With HSE06, we obtain for TiGe3 (Cmcm) a calculated Eg of 0.00 eV.

Calculations on C4Br6 (C2/m) with HSE06+D3(BJ) yield a calculated Eg of 4.43 eV.

With evGW@r²SCAN, we obtain for KInP2S7 (C2) (at 2 GPa) a calculated Eg of 3.96 eV.

Calculations on Ba3Au2Zn2P4 (P-3m1) (-1% biaxial strain in the (0001) plane) with HSE06 yield a calculated Eg of 0.00 eV.